First-principles data

[PBEsol ΔSCF on r²SCAN+rVV10 geometries] α-cristobalite SiO2(101) with 4.9 single silanols per nm², Si atom (in C6H18ClInSbSi2; bonded to 3 C and Sb; one of 2 alike) of the adsorbed product of the step O-InCl2* + Sb(SiMe3)3 → O-InCl(Sb(SiMe3)2)* + SiMe3Cl (earlier: InCl3 monomer binds at O-H and loses Cl as HCl), coverage 0.61 per nm² (remark: not checked against measurements; the product may have lower forms; less sure, as electrons probably drifted into a level that the hole pulls down): core-level Si 2p3/2 binding-energy shift (relative to Si bonded to 3 C and Sb in gaseous Sb(SiMe3)3) = 0.34 eV